Computed values

DFT (r2SCAN) gives indium at the Σ9 (221)[1-10] symmetric tilt grain boundary in bcc molybdenum (area per solute atom of 0.89 nm²) (remark: this method missed its lab check) a ΔE_seg for the most stable segregation site, bulk Mo substitutional reference (negative = attractive) of -1.26 eV.